With r2SCAN+rVV10, we obtain for the reaction Y-O + H2O → Y-OH + H-O of one molecule with one Y-O bond in amorphous phase of Y₂O₃ (at one 2.27 Å bond picked for a low product and as typical, with the attacked Y bonded to 7 O, and the leaving O to 4 Y at angles of 93°, 123° and 133° to the bond, with the molecule beside it, before it reacts) (remark: a learned potential made the glass; other bonds change too) a distance of the departing oxygen atom from the attacked yttrium atom of 2.30 angstrom, an interatomic distance from the attacked Y center to the O of the reacting molecule of 2.40 angstrom, a separation between the incoming molecule's O and the transferred H of 1.06 angstrom and a leaving O–transferred H separation of 2.53 angstrom.
Calculations on the reaction Y-O + H2O → Y-OH + H-O of one molecule with one Y-O bond in amorphous phase of Y₂Si₂O₇ (at one 2.31 Å bond picked as typical, with the attacked Y bonded to 7 O, and the leaving O to 1 Si and 2 Y at angles of 87° and 127° to the bond, in the product) with r2SCAN+rVV10 (remark: a learned potential made the glass; other bonds change too; the attacked bond doesn't fully break) yield a distance of the departing oxygen atom from the attacked yttrium atom of 2.52 angstrom, an interatomic distance from the attacked Y center to the O of the reacting molecule of 2.32 angstrom, a separation between the incoming molecule's O and the transferred H of 2.32 angstrom and a leaving O–transferred H separation of 1.09 angstrom.